Simulation summary

DFT (PBEsol) predicts that LaZnSi (P6_3/mmc) (remark: without LO-TO splitting) has a top zone-centre optical mode of 332 cm^-1.
PET-OMAD-S (machine-learned potential) gives MgY3N (Pm-3m) (+1.5% biaxial strain parallel to (001)) (remark: without LO-TO splitting) a top zone-centre optical mode of 368 cm^-1.
DFT (PBEsol) predicts that Pd2PtAu (P4/mmm) (remark: without LO-TO splitting) has a top zone-centre optical mode of 204 cm^-1.
hybrid DFT (HSE06) gives L12 NbIr3 (remark: without LO-TO splitting) a top zone-centre optical mode of 180 cm^-1.